First-principles data

Q: What does PBEsol give for monoclinic NaLaScNbO6 [C2/m] (uniaxial strain ∥ [100]: +1%)?
A: The strain energy is 0.814 meV per atom and the σ_uniaxial (tensile > 0) is 2.296 GPa.